DFT results

At the rev-vdW-DF2 level, loss of one Cl atom from adsorbed Si<sub>2</sub>Cl<sub>6</sub> to the surface, forming SiCl<sub>2</sub>SiCl<sub>3</sub>* and Cl*, on Si-terminated Mo<sub>3</sub>Si(110) (remark: DFT didn't follow the whole path) shows a Si-Cl bond length in the transition state (breaking bond) of 2.13 Å, a modulus of the imaginary harmonic frequency of the transition structure on a rigid slab of 36 1/cm, a net atomic Bader charges summed over the adsorbate in the transition state of -0.31 e and an E<sub>ZPE</sub>(TS) − E<sub>ZPE</sub>(IS) of -0.01 eV. At the rev-vdW-DF2 level, SiClF<sub>3</sub>* → SiF<sub>3</sub>* + Cl* on the Si/Ti-terminated C54-TiSi<sub>2</sub>(131) surface (lattice parameters a < b < c) shows a Si-Cl bond length in the transition state (breaking bond) of 2.10 Å, a modulus of the imaginary harmonic frequency of the transition structure on a rigid slab of 88 1/cm, a net atomic Bader charges summed over the adsorbate in the transition state of -0.24 e and an E<sub>ZPE</sub>(TS) − E<sub>ZPE</sub>(IS) of -0.03 eV. According to rev-vdW-DF2, the dissociation of adsorbed SiClCH₃ into adsorbed SiCH₃ and Cl on Ni(111) has a Si-Cl bond length in the transition state (breaking bond) of 2.57 Å, a modulus of the imaginary harmonic frequency of the transition structure on a rigid slab of 84 1/cm, a net atomic Bader charges summed over the adsorbate in the transition state of 0.25 e and an E<sub>ZPE</sub>(TS) − E<sub>ZPE</sub>(IS) of -0.01 eV. At the rev-vdW-DF2 level, bond scission in SiHCl<sub>3</sub>* yielding SiHCl<sub>2</sub>* + Cl* on Si-terminated HfSi(210) (axes chosen so that b < c < a) (remark: the barrier may be too low, as DFT didn't follow the whole path; it probably has a faster way to split) shows a Si-Cl bond length in the transition state (breaking bond) of 2.90 Å, a modulus of the imaginary harmonic frequency of the transition structure on a rigid slab of 33 1/cm, a net atomic Bader charges summed over the adsorbate in the transition state of -1.18 e and an E<sub>ZPE</sub>(TS) − E<sub>ZPE</sub>(IS) of 0.01 eV. According to rev-vdW-DF2, the decomposition of chemisorbed or physisorbed SiClF<sub>3</sub> to surface-bound SiF<sub>3</sub> and Cl on Co/Si-terminated CoSi(100) (remark: DFT didn't follow the whole path) has a Si-Cl bond length in the transition state (breaking bond) of 2.14 Å, a modulus of the imaginary harmonic frequency of the transition structure on a rigid slab of 103 1/cm, a net atomic Bader charges summed over the adsorbate in the transition state of -0.26 e and an E<sub>ZPE</sub>(TS) − E<sub>ZPE</sub>(IS) of -0.02 eV. According to rev-vdW-DF2, loss of one Cl atom from adsorbed SiHCl<sub>3</sub> to the surface, forming SiHCl<sub>2</sub>* and Cl*, on Si-terminated Mo<sub>5</sub>Si<sub>3</sub>(110) has a Si-Cl bond length in the transition state (breaking bond) of 2.28 Å, a modulus of the imaginary harmonic frequency of the transition structure on a rigid slab of 101 1/cm, a net atomic Bader charges summed over the adsorbate in the transition state of -0.25 e and an E<sub>ZPE</sub>(TS) − E<sub>ZPE</sub>(IS) of -0.03 eV. At the rev-vdW-DF2 level, the SiH<sub>2</sub>Cl* → SiH<sub>2</sub>* + Cl* step on the Si-terminated IrSi(011) slab (axes b < a < c) shows a Si-Cl bond length in the transition state (breaking bond) of 2.42 Å, a modulus of the imaginary harmonic frequency of the transition structure on a rigid slab of 56 1/cm, a net atomic Bader charges summed over the adsorbate in the transition state of 0.19 e and an E<sub>ZPE</sub>(TS) − E<sub>ZPE</sub>(IS) of -0.01 eV. At the rev-vdW-DF2 level, bond scission in SiClN(CH<sub>3</sub>)<sub>2</sub>* yielding SiN(CH<sub>3</sub>)<sub>2</sub>* + Cl* on Si-terminated TiSi(210) (axes chosen so that b < c < a) shows a Si-Cl bond length in the transition state (breaking bond) of 2.76 Å, a modulus of the imaginary harmonic frequency of the transition structure on a rigid slab of 98 1/cm, a net atomic Bader charges summed over the adsorbate in the transition state of -0.72 e and an E<sub>ZPE</sub>(TS) − E<sub>ZPE</sub>(IS) of -0.03 eV.